crystal  symmetry  theory  shear modulus G [GPa]  E-modulus [GPa]
Mn2Zn5Ga  Pbam  r2SCAN meta-GGA  59  145
Mo15Y16O48Se  P-1, No. 2  r2SCAN+U  66  177